DFT results

Y3ScO6 (space group R-3) by r²SCAN => avg. Bader charge (Y) 2.21 e, avg. Bader charge (Sc) 2.09 e, avg. Bader charge (O) -1.45 e